Calculated properties

crystal & system & functional & remark & result \\
\hline
W(110)-(2×1)-O (0.5 ML, threefold hollow sites) & reaction MoO2Cl2 → MoOCl2* + O*, slab cell with a surface area of 1.13 nm² & optB88-vdW//r2SCAN+rVV10 & not checked against measurements; the path was followed in a higher electronic state & reaction energy with the products still adsorbed, referenced to the separated reactants -2.23 eV \\
amino-functionalized HfO2(001) (monoclinic phase, μ-NH2 coverage 3.8/nm², μ-OH coverage 3.8/nm²) & reaction O-H* + HfCl4 → O-HfCl3* + HCl at a full inhibitor layer of butanethiol (bound by BuSH + NH2* → C4H9S* + NH3; 3.8 per nm²), slab cell with a surface area of 1.06 nm² & ωB97M-V//r2SCAN+rVV10 & not checked against measurements; other bonds change too; the slab has a lower form & overall reaction energy, separated reactants to separated products -0.23 eV \\
bare Mo(110) & inhibitor layer of pinacolborane (bound by HBpin → BC6H12O2* + ½ H2), 1.54 nm² cell & RPBE//r2SCAN+rVV10 & r2SCAN+rVV10 missed its lab check on layers' densities and losses & saturation packing density, limited by available sites or by a loss of over 1.5 eV in energy gain relative to the first molecule 2.6 molecules per nm² \\
amorphous SiO2 with 4.1 OH per nm², carrying the product of O-H* + Ru(acac)2(CO)2 → O-Ru(acac)(CO)2* + Hacac & reaction Ru(acac)(CO)2* + H2 → RuH(CO)2* + Hacac, slab cell with a surface area of 1.45 nm² & HSE06-D3(BJ)//r2SCAN+rVV10 & not checked against measurements; one patch of a glass that a learned potential made; the precursor's own reaction is doubtful; the slab has a lower form & ΔE‡ (from the adsorbed state) 0.85 eV; transition-state energy referenced to the reactants at infinite separation 0.16 eV; reaction energy with the products still adsorbed, referenced to the separated reactants -1.10 eV; overall reaction energy, separated reactants to separated products 0.59 eV; E(separated products) − E(separated reactants), with the surface annealed 0.40 eV; gaseous product desorption energy 1.69 eV \\
w-CoO(0001) with a bridging OH density of 5.7 × 10¹⁴ cm⁻² (Co native oxide model) & HfCl4 adsorbed on a full inhibitor layer of 3-hexyne (bound by hexyne + H* → C6H11*; 2.8 per nm²), slab cell with a surface area of 1.40 nm² & optB88-vdW//r2SCAN+rVV10 & not checked against measurements; this method nearly closes the oxide's gap & molecular adsorption energy (negative if bound) -0.48 eV \\
bare C54 TiSi2(001) surface & H2 adsorbed on a full inhibitor layer of bis(dimethylamino)dimethylsilane (bound by SiMe2(NMe2)2 → SiC4H12N* + C2H6N*; 1.3 per nm²), slab cell with a surface area of 1.57 nm² & optB88-vdW//r2SCAN+rVV10 & r2SCAN+rVV10 missed its lab check on layers' densities and losses; the slab has a lower form & molecular adsorption energy (negative if bound) -0.25 eV \\
Si0.5Ge0.5(100), with OH on each dimer's Si and H on its Ge, on alternate sides of the row & reaction MoO2Cl2 → MoOCl2(H)* + O* (in which the surface's Si-Ge bond parts, with what it took from the surface in brackets) at a full inhibitor layer of (dimethylamino)trimethylsilane (bound by SiMe3(NMe2) + H* → SiC3H9* + C2H7N; 3.3 per nm²), less one molecule per cell,, 1.22 nm² cell, gas at 10 Pa & transition-state theory on optB88-vdW//r2SCAN+rVV10 & not checked against measurements; a structure isn't fully relaxed; from a constrained structure, not a true saddle; one random arrangement of the alloy; other bonds change too; the product can fall back, so it assumes a further step that takes 1 s; with estimated vibrations & base-10 logarithm of the per-site net rate in s⁻¹ at 250 °C, assuming no competing reactions -6.1; base-10 logarithm of the per-site net rate in s⁻¹ at 400 °C, assuming no competing reactions -6.5; base-10 logarithm of the per-site net rate in s⁻¹ at 550 °C, assuming no competing reactions -7.9 \\
bare Ru(0001) surface & reaction Ta(NMe2)5 → Ta(NMe2)4* + NMe2* (Ta(NMe2)5 = pentakis(dimethylamido)tantalum) at a full inhibitor layer of bis(dimethylamino)dimethylsilane (bound by SiMe2(NMe2)2 → SiC6H17N2* + ½ H2; 1.9 per nm²), less one molecule per cell,, 1.57 nm² supercell, gas pressure 10 Pa & transition-state theory on r2SCAN+rVV10 & not checked against measurements; from a constrained structure, not a true saddle; the inhibitors move aside, over an unknown barrier; the top may be a constrained point on the way into the layer; with estimated vibrations & base-10 logarithm of the per-site net rate in s⁻¹ at 150 °C, assuming no competing reactions -9.3; base-10 logarithm of the per-site net rate in s⁻¹ at 250 °C, assuming no competing reactions -8.8; base-10 logarithm of the per-site net rate in s⁻¹ at 350 °C, assuming no competing reactions -8.6 \\